Simulation summary

| Formula | Case | Theory | Remark | Core-level Ta 4f7/2 binding-energy shift (relative to the substrate's own line) [eV] |
|---|---|---|---|---|
| distorted cubic TaN(100) without adsorbates | surface Ta atom (bonded to 5 N, and to Cl of the adsorbate; 0.7 Å below the adsorbate-free surface's top heavy atom) beside intact adsorbed SiMe3Cl, θ = 0.65 nm⁻² | PBEsol ΔSCF on r2SCAN+rVV10 geometries | its lab check passed, but had no case like this; the thin slab distorts; the surface is metastable, as it has a lower form; the slab is probably too thin, so it may be 0.4 eV off; at best metastable, as a reacted form is lower | -0.07 |